{"formula": "InGaZnO4 with an amorphous structure", "case": "Zn atom (bonded to 4 O; 3.74 Å from the defect) at an O vacancy holding two H (charge +2; as one H on metal and a hydroxyl; the missing O was bonded to 2 Ga and 1 Zn; nearest metals Ga at 2.0 Å, Zn at 2.1 Å, Ga at 2.5 Å, Ga at 3.1 Å and In at 3.4 Å)", "xc": "LAK on r²SCAN geometries", "remark": "such values missed their lab check; a learned potential made the glass", "quadrupole coupling C_Q of ⁶⁷Zn [MHz]": -24.2}
{"formula": "α-cristobalite SiO2(101) precovered with 4.9 F/nm², with a further 1.2 HF/nm² adsorbed", "case": "removal of one surface atom as SiF4(g), 1.63 nm² cell", "xc": "r²SCAN+rVV10", "remark": "not checked against measurements; a rebuilt layer, which a real surface needn't reach; an upper bound", "removal energy (at the easiest site found, with any ligands taken from the surface) [eV]": 2.83}